When a neutral Ge vacancy (site 1 of 6) in Ge6SiC (R3m) (32-atom cell, from the pure elements) is calculated with DFT-PBEsol, the ΔE_f is 1.84 eV.
When the (11-20) facet of ScSH (P-6m2) (5.2 Å thick) is calculated with TASK, the calculated minimum direct energy gap is 1.853 eV.